First-principles data

- non-crystalline SiO2 with 4.1 surface OH groups per square nanometer, reaction O-H* + Hf(NMe2)4 → O-Hf(NMe2)3* + HNMe2 (Hf(NMe2)4 = tetrakis(dimethylamido)hafnium) at a full inhibitor layer of butylphosphonic acid (bound by BuPO3H2 + OH* → PC4H10O3* + H2O; 3.4 per nm²), A = 1.45 nm², P = 10 Pa: transition-state theory on HSE06-D3(BJ)//r2SCAN+rVV10 (remark: not checked against measurements; from a constrained structure, not a true saddle; one patch of a glass that a learned potential made; the final products' energy is unknown; the slab has a lower form; with estimated vibrations) log10 of the net rate per site in s⁻¹, ignoring competing reactions (150 °C) -56.5, log10 of the net rate per site in s⁻¹, ignoring competing reactions (250 °C) -46.8, log10 of the net rate per site in s⁻¹, ignoring competing reactions (350 °C) -40.1
- hydroxylated monoclinic ZrO2(-111), with 4.5 bridging OH per nm², reaction [C4H10O3P]H* + HfCl4 → [C4H10O3P]HfCl3* + HCl at a full inhibitor layer of butylphosphonic acid (bound by BuPO3H2 + OH* → PC4H10O3* + H2O; 4.5 per nm²), less one molecule per cell,, 1.33 nm² cell, gas at 10 Pa: transition-state theory on HSE06-D3(BJ)//r2SCAN+rVV10 (remark: not checked against measurements; a chelated product may be lower; an unconfirmed saddle; the reference layer relaxed to a lower form; with estimated vibrations) log10 of the net rate per site in s⁻¹, ignoring competing reactions (150 °C) 0.8, log10 of the net rate per site in s⁻¹, ignoring competing reactions (250 °C) 0.6, log10 of the net rate per site in s⁻¹, ignoring competing reactions (350 °C) 0.5
- bare W(110), reaction [C5H14NSi]* + Mo(NMe2)4 → NMe2* + [C5H14NSi]Mo(NMe2)3* (Mo(NMe2)4 = tetrakis(dimethylamido)molybdenum) at a full inhibitor layer of (dimethylamino)trimethylsilane (bound by SiMe3(NMe2) → SiC5H14N* + ½ H2; 2.0 per nm²), 1.48 nm² cell, gas at 10 Pa: transition-state theory on optB88-vdW//r2SCAN+rVV10 (remark: not checked against measurements; with estimated vibrations) log10 of the net rate per site in s⁻¹, ignoring competing reactions (150 °C) -29.4, log10 of the net rate per site in s⁻¹, ignoring competing reactions (250 °C) -25.0, log10 of the net rate per site in s⁻¹, ignoring competing reactions (350 °C) -21.9
- non-crystalline Al2O3 with 7.2 surface OH groups per square nanometer, reaction O-[C2H6ClSi]* + MoO2Cl2 → O-MoO2Cl* + [C2H6ClSi]Cl at a full inhibitor layer of dichlorodimethylsilane (bound by SiMe2Cl2 + H* → SiC2H6Cl* + HCl; 3.6 per nm²), A = 1.11 nm², P = 10 Pa: transition-state theory on optB88-vdW//r2SCAN+rVV10 (remark: not checked against measurements; one patch of a glass that a learned potential made; the slab has a lower form; with estimated vibrations) log10 of the net rate per site in s⁻¹, ignoring competing reactions (250 °C) -16.7, log10 of the net rate per site in s⁻¹, ignoring competing reactions (400 °C) -13.1, log10 of the net rate per site in s⁻¹, ignoring competing reactions (550 °C) -10.7
- Si0.5Ge0.5(100), with OH on each dimer's Si and H on its Ge, on alternate sides of the row, reaction Ge-H* + SiMe3(NMe2) → Ge-SiMe3* + HNMe2 (SiMe3(NMe2) = (dimethylamino)trimethylsilane), 1.22 nm² cell, gas at 10 Pa: transition-state theory on ωB97M-V//r2SCAN+rVV10 (remark: r2SCAN+rVV10 missed its lab check on sticking probabilities; one random arrangement of the alloy; with estimated vibrations) log10 of the net rate per site in s⁻¹, ignoring competing reactions (150 °C) -8.3, log10 of the net rate per site in s⁻¹, ignoring competing reactions (250 °C) -7.1, log10 of the net rate per site in s⁻¹, ignoring competing reactions (350 °C) -6.3, log10 of the net rate per site in s⁻¹, ignoring competing reactions (450 °C) -5.7
- pristine Co(0001), reaction Ru(tmm)(CO)3 → C7H5O3Ru* + H* (by C-H scission; Ru(tmm)(CO)3 = tricarbonyl(trimethylenemethane)ruthenium) at a full inhibitor layer of aniline (bound by aniline → C6H6N* + ½ H2; 2.0 per nm²), A = 1.47 nm², P = 10 Pa: transition-state theory on rev-vdW-DF2//r2SCAN+rVV10 (remark: not checked against measurements; from a constrained structure, not a true saddle; the inhibitors move aside, over an unknown barrier; the top may be a constrained point on the way into the layer; with estimated vibrations) log10 of the net rate per site in s⁻¹, ignoring competing reactions (150 °C) -5.1, log10 of the net rate per site in s⁻¹, ignoring competing reactions (250 °C) -4.4, log10 of the net rate per site in s⁻¹, ignoring competing reactions (350 °C) -3.9
- amorphous Si3N4 with 4.3 NH2 and 4.3 NH per nm², reaction [C5H9O2]* + HfCp(NMe2)3 → NMe2* + [C5H9O2]Hf(C5H5)(NMe2)2 (HfCp(NMe2)3 = (cyclopentadienyl)tris(dimethylamido)hafnium) at a full inhibitor layer of pivalic acid (bound by tBuCOOH + NH2* → C5H9O2* + NH3; 3.4 per nm²), 1.16 nm² cell, gas at 10 Pa: transition-state theory on ωB97M-V//r2SCAN+rVV10 (remark: not checked against measurements; from a constrained structure, not a true saddle; its edge-sharing tetrahedra may be unusually reactive; one patch of a glass that a learned potential made; other bonds change too; the final products' energy is unknown; the slab has a lower form; with estimated vibrations) log10 of the net rate per site in s⁻¹, ignoring competing reactions (150 °C) -71.8, log10 of the net rate per site in s⁻¹, ignoring competing reactions (250 °C) -58.9, log10 of the net rate per site in s⁻¹, ignoring competing reactions (350 °C) -50.2
- non-crystalline TiO2 with 4.1 surface OH groups per square nanometer, reaction O-H* + TiCl4 → O-TiCl3* + HCl, A = 1.46 nm², P = 10 Pa: transition-state theory on HSE06-D3(BJ)//r2SCAN+rVV10 (remark: r2SCAN+rVV10 missed its lab check on sticking probabilities; a higher saddle may lie on the way; one patch of a glass that a learned potential made; the adsorbed molecule has a nearly broken bond) log10 of the net rate per site in s⁻¹, ignoring competing reactions (150 °C) 4.3, log10 of the net rate per site in s⁻¹, ignoring competing reactions (250 °C) 4.2, log10 of the net rate per site in s⁻¹, ignoring competing reactions (350 °C) 4.2, log10 of the net rate per site in s⁻¹, ignoring competing reactions (450 °C) 4.2